Q: What does PBEsol give for SnTiS4 (space group P2_1/c)?
A: The density of states within about 0.4 eV of the Fermi energy is 0.416 states/eV per atom, the G_Hill is 37.29 GPa, the Hill Young's modulus E_H is 98.65 GPa, the Hill-averaged Poisson ratio is 0.323, the longitudinal acoustic velocity (polycrystalline average) is 5.750 km s⁻¹ and the aggregate shear-wave velocity V_S is 2.941 km s⁻¹.

Q: What does AM05 give for Hf4BC3 (space group Pm-3m)?
A: The density of states within about 0.4 eV of the Fermi energy is 0.260 states/eV per atom.